Simulation summary

Al3Zr in I4/mmm, free-standing 0.56 nm diameter [110] nanowire, D023 structure, 8 atoms per repeat, as Al6Zr2 by r²SCAN => fraction of bulk bonds broken in the ideal cut (bond cutoff 3.4 Å) 46 %, proportion of under-coordinated atoms in the unrelaxed, as-cut geometry 100 %